First-principles data

When a freestanding sheet of GeI2LaY [R3m, #160] (2-layer) is calculated with HSE06 (remark: doubtful: the run may have ended in a false, metastable or unconverged electronic or spin state), the theoretical lowest direct bandgap is 0.502 eV.
We ran LDA on scandium on the strontium site (Sc_Sr) in BaSrO2 (barium strontium oxide) [R-3m, #166] (site fraction 1/7) and found that its lattice parameter along the a axis is 3.665 Å, its c-axis lattice parameter is 18.24 Å, its doped-site bond distance d_avg, averaged over the 6 nearest neighbours is 2.220 Å and its relative change in volume per atom is -3.974 %.